We ran rev-vdW-DF2 on Mn_i (intralayer) in free-standing monolayer 2H-MoSe2 (remark: the same atoms are lower as another defect; not checked against measurements) and found that its binding energy of the free neutral atom to the sheet (positive if bound) is 0.97 eV.

We ran r2SCAN+rVV10 on the fluorine adatom defect on an unsupported 2H-WS2 monolayer with 4% in-plane biaxial tensile strain (remark: not checked against measurements) and found that its binding energy of the free neutral atom to the sheet (positive if bound) is 1.37 eV.